{"compound": "baddeleyite-type HfO₂", "system": "interstitial Mo, μ_tot(q = +5) = 1 μB, μ_tot(q = +4) = 2 μB", "method": "DFT (r2SCAN)", "remark": "the spin is unsure; an unsure charge correction; the host also self-traps holes; such barriers missed their lab check, and real ones can be far lower", "classical hole capture barrier at charge +4 from the configuration coordinate diagram [eV]": 0.01, "hole capture barrier from Marcus theory (initial charge state +4) [eV]": 0.01}